First-principles data

1. NiPdSe2 (space group P-1): r2SCAN ρλ along the worst axis 885 ×10⁻¹⁶ Ω m²
2. Ti4C2BiS (space group No. 187): r2SCAN ρλ along the worst axis 45.6 ×10⁻¹⁶ Ω m²
3. ZrNi6Al (space group No. 123): r2SCAN ρλ along the worst axis 22.9 ×10⁻¹⁶ Ω m², spin polarization of the current 5 %
4. Cr2NiIr2 (space group No. 12): r2SCAN ρλ along the worst axis 20.1 ×10⁻¹⁶ Ω m²
5. YCuBi2 (space group P4/nmm): r2SCAN+rVV10 ρλ along the worst axis 39.9 ×10⁻¹⁶ Ω m²
6. RhZn3 (space group No. 59): r2SCAN ρλ along the worst axis 15.2 ×10⁻¹⁶ Ω m²
7. Ni2Ru3Ir6 (space group No. 2): r2SCAN ρλ along the worst axis 10.5 ×10⁻¹⁶ Ω m²
8. MnTiTe3 (space group No. 148): r2SCAN+rVV10 ρλ along the worst axis 837 ×10⁻¹⁶ Ω m²
9. Sr3Zn2Ga9 (space group No. 71): r2SCAN ρλ along the worst axis 21.8 ×10⁻¹⁶ Ω m²
10. Li2UPd5 (space group No. 139): r2SCAN ρλ along the worst axis 37.6 ×10⁻¹⁶ Ω m²
11. Ti8CN3 (space group No. 12): r2SCAN ρλ along the worst axis 16.3 ×10⁻¹⁶ Ω m², spin polarization of the current 12 %
12. Ca2GaSi3 (space group No. 44): r2SCAN ρλ along the worst axis 27.4 ×10⁻¹⁶ Ω m²
13. YHfIn (space group P4/nmm): r2SCAN ρλ along the worst axis 176 ×10⁻¹⁶ Ω m²
14. Sr2NiSb2 (space group No. 12): r2SCAN+rVV10 ρλ along the worst axis 144 ×10⁻¹⁶ Ω m²
15. PtAg3 (space group No. 187): r2SCAN ρλ along the worst axis 17.0 ×10⁻¹⁶ Ω m²
16. Sc8CS4 (space group R-3m): r2SCAN ρλ along the worst axis 55.8 ×10⁻¹⁶ Ω m²
17. Y3ScAg2 (space group No. 123): r2SCAN ρλ along the worst axis 86.8 ×10⁻¹⁶ Ω m²
18. Zr2AuAl (space group No. 123): r2SCAN ρλ along the worst axis 22.9 ×10⁻¹⁶ Ω m²
19. Ta2NbAu (space group No. 123): r2SCAN ρλ along the worst axis 9.69 ×10⁻¹⁶ Ω m²
20. Hf5TaSi4 (space group No. 83): r2SCAN ρλ along the worst axis 16.0 ×10⁻¹⁶ Ω m²
21. BaPd2Si2 (space group No. 12): r2SCAN ρλ along the worst axis 26.2 ×10⁻¹⁶ Ω m²
22. RhS4 (space group No. 14): r2SCAN+rVV10 ρλ along the worst axis 108 ×10⁻¹⁶ Ω m²
23. lanthanum disilicide (space group No. 191): r2SCAN ρλ along the worst axis 16.7 ×10⁻¹⁶ Ω m²
24. Pa2AsN2 (space group No. 164): r2SCAN ρλ along the worst axis 114 ×10⁻¹⁶ Ω m², spin polarization of the current 47 %
25. Y4SnGeTe2 (space group No. 119): r2SCAN+rVV10 ρλ along the worst axis 102 ×10⁻¹⁶ Ω m²
26. LaAuSi (space group No. 194): r2SCAN ρλ along the worst axis 72.7 ×10⁻¹⁶ Ω m²
27. La4PdAu3 (space group No. 25): r2SCAN ρλ along the worst axis 17.3 ×10⁻¹⁶ Ω m²
28. Sr2AuZn4Ge3 (space group No. 115): r2SCAN ρλ along the worst axis 48.7 ×10⁻¹⁶ Ω m²
29. Sc4AsSe4 (space group No. 87): r2SCAN ρλ along the worst axis 30.6 ×10⁻¹⁶ Ω m²
30. Pd2PtAg5 (space group No. 71): r2SCAN ρλ along the worst axis 18.4 ×10⁻¹⁶ Ω m²
31. Ca3Ag2Si4 (space group No. 12): r2SCAN ρλ along the worst axis 52.0 ×10⁻¹⁶ Ω m²
32. BaIr6Al12 (space group No. 166): r2SCAN ρλ along the worst axis 28.1 ×10⁻¹⁶ Ω m²